DFT results

* HfSc2Mg (P4/mmm): PBEsol bulk modulus B0 62 GPa
* CrSrBaO4 (P2_1/m): PBEsol frequency of the lowest Γ-point optical mode (negative values denote imaginary frequencies) -67.44 1/cm
* InGa4As4Sb (Cm), (010) surface, 4.1 Å film: HISS VBM depth below vacuum 5.7 eV
* Al6Ag (I4/mmm), (1 0 1) slab, 8.6-Å-thick slab: r2SCAN average distance from each atom to its closest neighbor 2.719 Å, film thickness measured between the outermost atomic centers 7.797 Å, minimum atomic pair distance r_min 2.700 Å
* GaB4P4Sb (I-4): r2SCAN average volume per atom 14 Å3/atom
* β-molybdenum digermanide (I4/mmm), lead-on-germanium substitution, 1 out of 18: HSE06 (remark: doubtful: it includes the strain energy of another functional's geometry) substitution energy 2.2 eV
* LiH3Se2O6 (Pc), neutral vacancy on the oxygen sublattice (site 3 of 6), 48-atom simulation cell: HSE06 theoretical max. energy gap near EF 4.623 eV, theoretical E_LUMO − E_HOMO 4.623 eV; vs expt.: undoped LiH3Se2O6 (Pc): optical gap = 4.9 eV (single crystal, 293 K, optical absorption edge)
* Al4InAs4Sb (R3m), neutral indium self-interstitial, 40-atom simulation cell: r2SCAN maximum host-atom displacement 2.511 Å
* B19 AuTi martensite, (1 0 0) slab, 13.8-Å-thick slab: HSE06 net spin moment 0.7 Bohr magnetons per atom
* NiBa3N2O (P4/mmm), neutral barium self-interstitial, 28-atom simulation cell: LC-ωPBE theoretical max. energy gap near EF 5.548 eV, theoretical E_LUMO − E_HOMO 5.548 eV, net μ_spin per cell 6 μB, maximum spin magnetic moment on a single atom 1.229 μB
* Al2InAs3 (Pmn2_1), (1 0 0) slab, 12.3-Å-thick slab: r2SCAN VBM depth below vacuum 5.5 eV
* CuRh5 (P4/mmm), (1 0 1) slab, 10.4-Å-thick slab: HSE06 density of states within about 0.2 eV of the Fermi energy 0.875 states/eV per atom
* NbI5 (P21/c), Zr substituting for Nb, 12.5% Zr: rev-vdW-DF2 theoretical max. energy gap near EF 0.407 eV, theoretical E_LUMO − E_HOMO 0.000 eV; vs expt.: undoped NbI5 (phase not stated): band gap = 1.0 eV
* Fe2KRbSe4 (C2): r2SCAN lattice parameter a 7.429 Å, unit cell dimension b 12.02 Å, c-axis length 5.691 Å
* In2AuTi (P4/mmm), aluminum-on-indium substitution, 1 out of 16: HSE06 density of states within about 0.4 eV of the Fermi energy 0.448 states/eV per atom
* zinc-blende beryllium selenide (F-43m), silicon-on-selenium substitution, 1 out of 27: PBEsol net μ_spin per cell 2 μB, maximum spin magnetic moment on a single atom 0.457 μB
* AlGa5P5Sb (Pmm2), tin-on-phosphorus substitution (site 2 of 5), 10% Sn-doped: r2SCAN lattice parameter a 3.934 Å, unit cell dimension b 3.962 Å, c-axis length 17.14 Å, ⟨d⟩ from the doped site to its 4 NNs 2.566 Å, lattice volume change on a per-atom basis 3.062 %
* HfCu2Rb2Te4 (C2/m), arsenic-on-tellurium substitution (3-fold site), 12.5% As-doped: PBEsol (remark: doubtful) density of states within about 0.4 eV of the Fermi energy 0.208 states/eV per atom
* Sn3InIr2Ca2 (Cm), (0 1 0) slab, 8.7-Å-thick slab: HSE06 density of states within about 0.2 eV of the Fermi energy 0.441 states/eV per atom
* zeta-Fe2N-type CV2, (1 1 0) slab, 3.5-Å-thick slab: HSEsol density of states within about 0.2 eV of the Fermi energy 0.330 states/eV per atom
* GaIrY (Pnma), (0 0 1) slab, 3.8-Å-thick slab: SCAN+rVV10 (remark: doubtful) density of states within about 0.2 eV of the Fermi energy 0.512 states/eV per atom
* BiInAu (P3m1), (11-20) slab, 4.7-Å-thick slab: HSE06 density of states within about 0.2 eV of the Fermi energy 0.448 states/eV per atom
* Pd2Au (I4/mmm), Cd substituting for Au, 1 in 9: PBEsol density of states within about 0.4 eV of the Fermi energy 1.145 states/eV per atom
* In4AuPd5 (P4/mmm), neutral vacancy on the palladium sublattice (next to 4 Au, 4 In and 6 Pd), 40 atoms per supercell, pure elements as reference: PET-OMat-S (machine-learned potential) ΔEf 0.8 eV
* FeTi2Ta (Ama2): AM05 density of states within about 0.4 eV of the Fermi energy 1.141 states/eV per atom
* Nb2Ta2HfC5 (C2/m), (0 1 0) slab, 9.0-Å-thick slab: r2SCAN average distance from each atom to its closest neighbor 2.148 Å, film thickness measured between the outermost atomic centers 6.826 Å, minimum atomic pair distance r_min 2.043 Å
* Co5W (P-62m), (10-10) slab, 11.3-Å-thick slab: HSE06 (remark: doubtful: the cells may be in different spin or electronic states, so their differences needn't come from the stated change) density of states within about 0.2 eV of the Fermi energy 0.327 states/eV per atom, degree of spin polarisation around EF 24.07 %, maximum spin magnetic moment on a single atom 2.006 μB
* Ga5AlP2As4 (Pmm2), neutral As-on-Ga antisite (site 4 of 5), 24-atom cell, from the pure elements: r2SCAN ΔEf 2.6 eV
* Ag3Rb2FrAs2 (R-3m), selenium-on-arsenic substitution, 1 out of 8: rVV10 theoretical max. energy gap near EF 1.066 eV, theoretical E_LUMO − E_HOMO 0.000 eV
* chalcopyrite CuAlS2 (I-42d): LC-ωPBE theoretical max. energy gap near EF 7.988 eV, theoretical E_LUMO − E_HOMO 7.988 eV; vs expt.: band gap = 3.5 eV (chalcopyrite, 298 K)
* RbVCl6 (C2/m), (010) surface, 17.2 Å film: TM CBM depth below vacuum 6.3 eV
* CdAuCs2O (P2_1/m), (0 1 0) slab, 9.7-Å-thick slab: r2SCAN VBM depth below vacuum 2.5 eV